First-principles data

PBEsol gives AlAs (P42/mnm) an onset of strong absorption (10 per μm) of 2.578 eV, a reflectance at 589 nm of 33.54 %, a refractive index at 589 nm of 3.750, an extinction coefficient at 589 nm of 0.092, a refractive index at 193 nm of 1.132 and an extinction coefficient at 193 nm of 2.624. As measured, AlAs (F-43m) has a refractive index of 3.1 (approximate).